r2SCAN meta-GGA run on Cs2Rb2AuI2Br [Cmmm] finished: ρ = 3.975 g/cc, mean NN distance = 3.667 angstrom, a-axis length = 10.38 angstrom, b-axis lattice constant = 15.01 angstrom, unit-cell parameter c = 5.184 angstrom, mean interatomic distance between bromine and its 6 nearest neighbouring atoms = 3.680 angstrom
r2SCAN meta-GGA run on rhombohedral In7P4Sb3 [R3m] finished: ρ = 5.174 g/cc, mean NN distance = 2.627 angstrom, a-axis length = 4.370 angstrom, unit-cell parameter c = 75.28 angstrom, average In-site bond length (4 nearest neighbors) = 2.684 angstrom
r2SCAN meta-GGA run on L1₂-ordered Pt3Ag, -0.8% uniaxial strain along [001] finished: ρ = 18.44 g/cc, mean NN distance = 2.800 angstrom, minimum distance from Ag to its nearest neighbors = 2.800 angstrom, longest Ag–X distance (X = first-shell neighbor) = 2.816 angstrom, mean strain normal to the load axis = 0.337 %
r2SCAN meta-GGA run on cubic HfNb2O7 [Pa-3] finished: ρ = 4.069 g/cc, mean NN distance = 1.856 angstrom, a-axis length = 9.195 angstrom, average Nb-site bond length (4 nearest neighbors) = 1.843 angstrom